Computed values

crystal  space group  functional  mean distance from Li to its 3 nearest neighbours [Å]
LiAg3C2O6  P1  PBEsol  2.028
LiAg3Mg2C4O12  P1  PBEsol  1.992